Calculated properties

MEAM (force field) gives Cr2Co (Fd-3m, #227) (-0.5% equibiaxial strain in (111)) (remark: without LO-TO splitting) an ω_max(Γ) of 809 cm-1.

r2SCAN meta-GGA predicts that SrMgSe4 (I222, #23) has a low-frequency dielectric constant of 11.5.